Calculated properties

r2SCAN meta-GGA gives substitutional P at a Si site of the coincidence interface joining Si-terminated NiSi2(111) to Ti-terminated TiN(111) (lowest-energy site, one solute atom per 0.88 nm², 7:12 surface unit cell match, twist angle 10.9°, TiN strain -2.8% and -2.8%) (remark: an idealized interface, with no sites tried inside the TiN) a distance from the P solute to the nearest Ni atom of 2.31 angstrom, a distance from the P solute to the nearest Ti atom of 2.56 angstrom, a distance from the P solute to the nearest Si atom of 2.88 angstrom, a Bader charge of solute P of -0.96 e and a volume of the Voronoi polyhedron around the P solute of 14.5 Å3.